Calculated properties

| Formula | System | Functional | Remark | Result |
|---|---|---|---|---|
| amorphous WO3 network | reaction W-O + HCl → W-Cl + H-O of one molecule with one W-O bond, single typical site: bond length 1.93 Å, W under attack with 6 O neighbors, departing O with 2 W neighbors and a bond angle of 109° | rev-vdW-DF2 on r²SCAN+rVV10 geometries | not checked against measurements; a learned potential made the glass; its cells are open ones, with large voids; the search is unsure in glasses with a metal | pre-reactive complex energy relative to the separated reactants (free molecule and empty glass) -0.41 eV |
| the reaction MoOCl4(g) + 7 SiHCl3(g) → MoSi2(s) + 4 SiCl4(g) + SiCl3OH(g) + 6 HCl(g) | - | ωB97M-V with measured sublimation enthalpies and rev-vdW-DF2's formation energy of the solid | this method missed its lab check | 298 K reaction enthalpy -2.14 eV |